Calculated properties

r2SCAN+rVV10 run on carbon-doped HfO₂ in the polar Pca2_1 phase, C on 3.12% of cation sites, stress-free, one quasi-random Hf31CO64 cell, single domain, axis 1 the long one and 3 along the polarization as counted from fluorite (remark: not checked against measurements) finished: elastic constant C11 = 389 GPa, elastic constant C22 = 396 GPa, elastic constant C33 = 399 GPa, elastic constant C23 = 131 GPa, elastic constant C13 = 118 GPa, elastic constant C12 = 147 GPa
LDA run on wurtzite Al0.75Sc0.25N with Ga on 8.33% of the cation sites, (0001) film at 0% biaxial strain, one quasi-random Al32Sc12Ga4N48 cell, single domain (remark: not checked against measurements) finished: elastic constant C11 = 324 GPa, elastic constant C12 = 154 GPa, elastic constant C13 = 135 GPa, elastic constant C33 = 239 GPa, elastic constant C44 = 99 GPa
HSE06 run on polar orthorhombic (Pca21) Hf₀.₅Zr₀.₅O₂ with Y on 18.8% of the cation sites and compensating vacancies on 4.69% of the O sites, stress-free, one quasi-random Hf13Zr13Y6O61 cell, single domain, axis 1 the long one and 3 along the polarization as counted from fluorite (remark: not checked against measurements; the polar phase is strongly distorted; a more distorted form of the stress-free polar phase is lower) finished: elastic constant C11 = 330 GPa, elastic constant C22 = 384 GPa, elastic constant C33 = 373 GPa, elastic constant C23 = 123 GPa, elastic constant C13 = 95 GPa, elastic constant C12 = 126 GPa
PBEsol run on polar o-Hf₀.₅Zr₀.₅O₂ co-doped on the cation sublattice with Al (3.12%) and Ta (3.12%), stress-free, one quasi-random Hf15Zr15AlTaO64 cell, single domain, axis 1 the long one and 3 along the polarization as counted from fluorite (remark: not checked against measurements) finished: elastic constant C11 = 355 GPa, elastic constant C22 = 382 GPa, elastic constant C33 = 376 GPa, elastic constant C23 = 127 GPa, elastic constant C13 = 107 GPa, elastic constant C12 = 138 GPa
r2SCAN run on wurtzite Al₀.₇₅Sc₀.₂₅N alloyed with Gd at 8.33% of the cation sites, stress-free, one quasi-random Al32Sc12Gd4N48 cell, single domain (remark: not checked against measurements) finished: elastic constant C11 = 288 GPa, elastic constant C12 = 143 GPa, elastic constant C13 = 124 GPa, elastic constant C33 = 229 GPa, elastic constant C44 = 93 GPa
PBEsol run on germanium-doped Hf₀.₅Zr₀.₅O₂ in the polar Pca2_1 phase, Ge on 9.38% of cation sites, stress-free, one quasi-random Zr15Hf14Ge3O64 cell, single domain, axis 1 the long one and 3 along the polarization as counted from fluorite (remark: not checked against measurements) finished: elastic constant C11 = 288 GPa, elastic constant C22 = 371 GPa, elastic constant C33 = 379 GPa, elastic constant C23 = 135 GPa, elastic constant C13 = 95 GPa, elastic constant C12 = 118 GPa
HSE06 run on polar orthorhombic (Pca21) Hf0.5Zr0.5O2 with Y on 12.5% of the cation sites and Nb on 12.5% of the cation sites, stress-free, one quasi-random Hf12Zr12Y4Nb4O64 cell, single domain, axis 1 the long one and 3 along the polarization as counted from fluorite (remark: not checked against measurements) finished: elastic constant C11 = 274 GPa, elastic constant C22 = 374 GPa, elastic constant C33 = 371 GPa, elastic constant C23 = 116 GPa, elastic constant C13 = 71 GPa, elastic constant C12 = 98 GPa
r2SCAN+rVV10 run on wurtzite Zn₀.₆₇Mg₀.₃₃O doped with Ge (2.08% of cation sites), charge-compensated by cation vacancies (2.08% of cation sites), stress-free, one quasi-random Zn30Mg16GeO48 cell, single domain (remark: not checked against measurements) finished: elastic constant C11 = 196 GPa, elastic constant C12 = 117 GPa, elastic constant C13 = 100 GPa, elastic constant C33 = 171 GPa, elastic constant C44 = 41 GPa
LDA run on polar o-phase of Hf₀.₅Zr₀.₅O₂ (Pca2₁), (111) film at +1% biaxial strain, one quasi-random Hf16Zr16O64 cell, single domain, axis 1 the long one and 3 along the polarization as counted from fluorite (remark: not checked against measurements) finished: elastic constant C11 = 393 GPa, elastic constant C22 = 400 GPa, elastic constant C33 = 386 GPa, elastic constant C23 = 131 GPa, elastic constant C13 = 121 GPa, elastic constant C12 = 154 GPa
PBEsol run on polar orthorhombic (Pca21) HfO₂ with Al on 12.5% of the cation sites and compensating vacancies on 3.12% of the O sites, (001) film at -2% biaxial strain, one quasi-random Hf28Al4O62 cell, single domain, axis 1 the long one and 3 along the polarization as counted from fluorite (remark: not checked against measurements; a more distorted form of the stress-free polar phase is lower) finished: elastic constant C11 = 318 GPa, elastic constant C22 = 365 GPa, elastic constant C33 = 366 GPa, elastic constant C23 = 122 GPa, elastic constant C13 = 78 GPa, elastic constant C12 = 143 GPa
PBEsol run on polar orthorhombic (Pca21) Hf0.5Zr0.5O2 with Pb on 6.25% of the cation sites and compensating vacancies on 3.12% of the O sites, stress-free, one quasi-random Hf15Zr15Pb2O62 cell, single domain, axis 1 the long one and 3 along the polarization as counted from fluorite (remark: not checked against measurements) finished: elastic constant C11 = 336 GPa, elastic constant C22 = 328 GPa, elastic constant C33 = 327 GPa, elastic constant C23 = 108 GPa, elastic constant C13 = 99 GPa, elastic constant C12 = 123 GPa
LDA run on wurtzite-type AlN with zinc substituted on 8.33% and titanium on 8.33% of the cation sites, (0001) film at 0% biaxial strain, one quasi-random Al40Zn4Ti4N48 cell, single domain (remark: not checked against measurements) finished: elastic constant C11 = 365 GPa, elastic constant C12 = 149 GPa, elastic constant C13 = 123 GPa, elastic constant C33 = 318 GPa, elastic constant C44 = 104 GPa
LDA run on wurtzite ZnO alloyed with Ca at 8.33% of the cation sites, (0001) film at +2% biaxial strain, one quasi-random Zn44Ca4O48 cell, single domain (remark: not checked against measurements) finished: elastic constant C11 = 205 GPa, elastic constant C12 = 125 GPa, elastic constant C13 = 111 GPa, elastic constant C33 = 163 GPa, elastic constant C44 = 41 GPa
LDA run on wurtzite Al₀.₇₅Sc₀.₂₅N alloyed with In at 12.5% of the cation sites, stress-free, one quasi-random Al30Sc12In6N48 cell, single domain (remark: not checked against measurements) finished: elastic constant C11 = 303 GPa, elastic constant C12 = 147 GPa, elastic constant C13 = 130 GPa, elastic constant C33 = 235 GPa, elastic constant C44 = 89 GPa
r2SCAN+rVV10 run on polar orthorhombic (Pca21) HfO2, (111) film at -2% biaxial strain, single domain, axis 1 the long one and 3 along the polarization as counted from fluorite (remark: not checked against measurements) finished: elastic constant C11 = 465 GPa, elastic constant C22 = 436 GPa, elastic constant C33 = 411 GPa, elastic constant C23 = 146 GPa, elastic constant C13 = 145 GPa, elastic constant C12 = 192 GPa
PBEsol run on wurtzite-type AlN with beryllium substituted on 12.5% and zirconium on 12.5% of the cation sites, stress-free, one quasi-random Al36Be6Zr6N48 cell, single domain (remark: not checked against measurements; linear only in small strains) finished: elastic constant C11 = 321 GPa, elastic constant C12 = 142 GPa, elastic constant C13 = 124 GPa, elastic constant C33 = 264 GPa, elastic constant C44 = 100 GPa
PBEsol run on wurtzite-type AlN with zinc substituted on 16.7% and titanium on 16.7% of the cation sites, (0001) film at -3% biaxial strain, one quasi-random Al32Zn8Ti8N48 cell, single domain (remark: not checked against measurements) finished: elastic constant C11 = 353 GPa, elastic constant C12 = 170 GPa, elastic constant C13 = 130 GPa, elastic constant C33 = 359 GPa, elastic constant C44 = 74 GPa
r2SCAN run on wurtzite-type AlN with zinc substituted on 4.17% and hafnium on 4.17% of the cation sites, stress-free, one quasi-random Al44Zn2Hf2N48 cell, single domain (remark: not checked against measurements) finished: elastic constant C11 = 383 GPa, elastic constant C12 = 139 GPa, elastic constant C13 = 111 GPa, elastic constant C33 = 352 GPa, elastic constant C44 = 115 GPa
HSE06 run on polar orthorhombic (Pca21) Hf0.25Zr0.75O2 with uncompensated vacancies on 6.25% of the O sites, stress-free, one quasi-random Zr24Hf8O60 cell, single domain, axis 1 the long one and 3 along the polarization as counted from fluorite (remark: not checked against measurements) finished: elastic constant C11 = 351 GPa, elastic constant C22 = 374 GPa, elastic constant C33 = 346 GPa, elastic constant C23 = 120 GPa, elastic constant C13 = 102 GPa, elastic constant C12 = 139 GPa
r2SCAN run on wurtzite-type Al₀.₆₇Sc₀.₃₃N doped with silicon on 4.17% of the cation sites and carbon on 4.17% of the anion sites, stress-free, one quasi-random Al30Sc16Si2C2N46 cell, single domain (remark: not checked against measurements) finished: elastic constant C11 = 314 GPa, elastic constant C12 = 150 GPa, elastic constant C13 = 128 GPa, elastic constant C33 = 222 GPa, elastic constant C44 = 104 GPa
r2SCAN+rVV10 run on polar orthorhombic (Pca21) Hf0.5Zr0.5O2 with Ba on 3.12% of the cation sites and compensating vacancies on 1.56% of the O sites, (001) film at -3% biaxial strain, one quasi-random Zr16Hf15BaO63 cell, single domain, axis 1 the long one and 3 along the polarization as counted from fluorite (remark: not checked against measurements) finished: elastic constant C11 = 458 GPa, elastic constant C22 = 364 GPa, elastic constant C33 = 401 GPa, elastic constant C23 = 148 GPa, elastic constant C13 = 143 GPa, elastic constant C12 = 206 GPa
r2SCAN run on polar orthorhombic (Pca21) Hf₀.₅Zr₀.₅O₂ with Lu on 6.25% of the cation sites and compensating vacancies on 1.56% of the O sites, (001) film at 0% biaxial strain, one quasi-random Hf15Zr15Lu2O63 cell, single domain, axis 1 the long one and 3 along the polarization as counted from fluorite (remark: not checked against measurements) finished: elastic constant C11 = 359 GPa, elastic constant C22 = 388 GPa, elastic constant C33 = 388 GPa, elastic constant C23 = 129 GPa, elastic constant C13 = 110 GPa, elastic constant C12 = 142 GPa
r2SCAN+rVV10 run on wurtzite-type AlN with magnesium substituted on 12.5% and germanium on 12.5% of the cation sites, stress-free, one quasi-random Al36Mg6Ge6N48 cell, single domain (remark: not checked against measurements) finished: elastic constant C11 = 370 GPa, elastic constant C12 = 132 GPa, elastic constant C13 = 102 GPa, elastic constant C33 = 349 GPa, elastic constant C44 = 110 GPa
r2SCAN+rVV10 run on wurtzite ZnO alloyed with Cd at 25% of the cation sites, (0001) film at +1% biaxial strain, one quasi-random Zn36Cd12O48 cell, single domain (remark: not checked against measurements) finished: elastic constant C11 = 186 GPa, elastic constant C12 = 123 GPa, elastic constant C13 = 109 GPa, elastic constant C33 = 165 GPa, elastic constant C44 = 32 GPa